r2SCAN (our DFT code) gives oxygen on a monolayer of Rh on Ru on Rh(111) an E_ads(O) at 1/4 ML of -1.84 eV and an oxygen adsorption energy for the coverage step from 1/4 to 1/2 ML of -1.27 eV.

r2SCAN (VASP, on a learned potential's structure, cutoff ev: 450, mesh ang: 32) gives a Σ5(310) grain boundary in Cu with O in hole 1 a GB segregation energy E_seg per defect of -1.04 eV and a grain boundary excess energy of 0.14 J/m^2.

CCSD(T) at the basis limit gives H3Si-OCF (CO elimination) an activation energy of 0.519 eV and an energy change of the reaction of -2.396 eV.

CCSD(T) at the basis limit gives the InCl insertion step at the H3Si–PH2 bond an E(separated reactants) − E(complex) of 22.05 kJ/mol, a ΔE‡_ins of 162.93 kJ/mol and a Δ_rE of 9.28 kJ/mol.

RPA (GPAW, free layers: 2, k points: 12, layers: 4) gives oxygen on a monolayer of Co on Co on Ni(111) at -2% strain an E_ads(O) at 1/4 ML of -2.93 eV and an oxygen adsorption energy for the coverage step from 1/4 to 1/2 ML of -1.07 eV.

the mean of r2SCAN and BEEF-vdW predicts that oxygen on a monolayer of Ir on Pt(111) at +3% strain has an adsorption energy of oxygen on increasing the coverage from 1/2 to 1 ML of -1.31 eV and a surface–subsurface layer swap energy with adsorbed O of 0.14 eV/atom.

ωB97M-V (Psi4) gives the Al(SiH3) insertion step at the H3Si–SiH2OH bond a ΔE‡_ins of 8.71 kJ/mol.

MP2 (PySCF) predicts that the insertion of AlF into H3Si-F has a Δ_rE of -115.86 kJ/mol.

LDA (CP2K, unrelaxed, basis: double-ζ polarised, grid ry: 600, mesh ang: 28, transmission mesh ang: 130) gives a Σ9(221) grain boundary in Mo, second form an area-specific resistance (ASR) of 0.953 fΩ m².

r²SCAN predicts that a Σ9(114) grain boundary in Cu (structure 2) with C at both interstitial site 1 and the spacious substitutional site has an excess volume of 0.768 Å and an area-specific resistance (ASR) of 0.469 fΩ m².

r2SCAN (our DFT code, on a learned potential's structure, grain ang: 13, mesh ang: 32, relaxed ang: 9) gives a Σ13(134) grain boundary in Ir with C in hole 3 and F for its roomy atom and N for its tight atom a GB segregation energy E_seg per defect of -1.40 eV and a grain boundary excess energy of 0.11 J/m^2.

a tunnelling model on HSE06+SOC predicts that P for Si in plane 4 (site 7, with 4 Si as neighbours) at a contact of amorphous Ti0.50Si0.50 on Si, wide sample 5 has a log₁₀(ρ_c in Ω·cm²) of -9.36.

PET-MAD (a learned potential) predicts that B hopping along Si³⁺-O-Si⁴⁺ at a thick rough Si(001)/SiO2 interface, model C (across 4: Si-O-Si 128°) has a net energy change on hopping of -0.380 eV.

r2SCAN (CP2K, on a learned potential's structure, mesh ang: 28, transmission mesh ang: 130) gives a Σ = 9 (114) CSL boundary in rhodium containing P in interstitial void 2, B in interstitial void 3 and B in place of the tightly packed host atom an area-specific resistance (ASR) of 0.732 fΩ m².

r2SCAN (our DFT code, on a learned potential's structure, mesh ang: 28, transmission mesh ang: 130) gives the Ru(20-21) GB with O_i at site 3 an area-specific resistance (ASR) of 0.567 fΩ m².

r2SCAN (VASP, free layers: 2, layers: 4) predicts that oxygen on Ag(111) at -2% strain has an E_ads(O) at 1/4 ML of -0.53 eV and a work-function change Δφ at 1/4 monolayer of 1.26 eV.

HSE06 predicts that Si hopping along O-Si⁴⁺-O at a Si(110)/SiO2 interface, model B (around 22: Si-O-Si 138° and 142°) has a net energy change on hopping of 0.570 eV.

RPA (VASP, k points: 16) gives oxygen on +3%-strained Co_ML/Cu(111) an E_ads(O) at 1/4 ML of -2.64 eV.

r²SCAN predicts that a Σ3(111) grain boundary in Rh with P in hole 1 has a GB segregation energy E_seg per defect of -0.13 eV and an excess volume of 1.59 Å.

r2SCAN (CP2K, on a learned potential's structure, mesh ang: 28, transmission mesh ang: 130) gives a Σ17(223) grain boundary in Cu, second form, with S for its roomy atom an area-specific resistance (ASR) of 0.548 fΩ m².

r2SCAN (CP2K, on a learned potential's structure, mesh ang: 28, transmission mesh ang: 130) gives the W Σ13(510) GB with interstitial C at site 1 an area-specific resistance (ASR) of 1.354 fΩ m².

r2SCAN (VASP, unrelaxed) gives the arsenic impurity occupying germanium site 3 in plane 5, surrounded by 2 Ge and 2 Si, at an amorphous Ti0.50(Si,Ge)0.50 contact on Si0.5Ge0.5 (sample 22) a dopant segregation energy referenced to the bulk of -0.24 eV and an electron Schottky barrier shift Δφ_Bn of -0.870 eV.

r2SCAN (VASP, free layers: 3, k points: 12, layers: 7) gives oxygen on a monolayer of Re on Os(0001) at +3% strain an E_ads(O) at 1/4 ML of -3.87 eV and a work-function change Δφ at 1/4 monolayer of -0.09 eV.

r2SCAN (our DFT code, unrelaxed) predicts that silicon contacted by amorphous Ti0.33Si0.67 (sample 2) with In in place of Si at site 1 of plane 2 (4 neighboring Si atoms) has a dopant segregation energy referenced to the bulk of -0.12 eV and an electron Schottky barrier shift Δφ_Bn of 0.320 eV.

r2SCAN (CP2K, on a learned potential's structure, mesh ang: 28, transmission mesh ang: 130) gives a (10-14) grain boundary in Ru an area-specific resistance (ASR) of 0.606 fΩ m².

HSE06+SOC predicts that Sb for Si in the film (site 1, with 2 Ti and 2 Si as neighbours) at a contact of amorphous Ti0.50Si0.50 on Si, wide sample 9 has a dopant segregation energy referenced to the bulk of -1.23 eV and an electron Schottky barrier shift Δφ_Bn of -0.053 eV.

r2SCAN (VASP, relaxed) predicts that P at film void site 1 (neighbors Ti ×1, Ge ×2, Si ×4) in a-Ti0.50(Si,Ge)0.50/Si0.5Ge0.5 contact stack sample #14 has a dopant segregation energy referenced to the bulk of 1.02 eV, an electron Schottky barrier shift Δφ_Bn of 0.019 eV and a dopant-induced volume change ΔV of 11.6 Å^3.

BEEF-vdW (VASP) predicts that oxygen on Pt(111), after 30 L of O2 at 200 K has a differential E_ads(O) at final coverage of -0.95 eV and an integral adsorption energy per O atom of -0.95 eV.

kinetic Monte Carlo on the mean of r2SCAN and BEEF-vdW predicts that oxygen on Pd_ML/Pt(111) exposed to 1 L O2 at 450 K (remark: a saddle wasn't confirmed) has an oxygen coverage of 0.00 ML.

ωB97M-V (PySCF, def2-TZVPD) gives the BF insertion step at the H3Si–SiH2CH3 bond a Δ_rE of -139.81 kJ/mol.

kinetic Monte Carlo on r2SCAN (VASP) gives oxygen on the (0001) face of cobalt after a 100-langmuir dose of O2 at 250 K an oxygen coverage of 0.34 ML.

a tunnelling model on HSE06+SOC gives Ga_Si at the a-Ti0.50(Si,Ge)0.50/Si0.5Ge0.5 contact (sample 13, plane 2, site 1, neighbours: 1 Ge, 3 Si) a log₁₀(ρ_c in Ω·cm²) of -9.02.